First-principles data

AuCoO$_{2}$ (R-3m, No. 166), (11-20) surface plane, film 7.2 angstroms in thickness by DFT-r2SCAN -> WF 4.94 eV
HfZrSSe3 (Cm), sheet, 2 layers by r2SCAN+D3(BJ) (remark: doubtful) -> VBM depth below vacuum 6.06 eV
Zr$_{2}$Ti$_{3}$VN$_{8}$ (Cm, No. 8) by GFN1-xTB (tight binding) (remark: doubtful: it relaxed to a cell whose proportions differ from the given one's by over 8%) -> ΔH$_{mix}$ relative to ZrTi$_{2}$N$_{4}$ (Cmcm) and ZrV$_{2}$N$_{4}$ (Cmcm) -38.99 meV/atom
NbAu$_{4}$ (I4/m, No. 87) by SevenNet-l3i5 (machine-learned potential) -> elastic tensor component C$_{44}$ 13.69 GPa, ν$_{VRH}$ 0.451, polycrystalline longitudinal elastic wave velocity v$_{l}$ 3.224 km s⁻¹, speed of sound (shear waves, polycrystal) 0.967 km s⁻¹, elastic Debye temperature θ$_{D}$ 125.3 K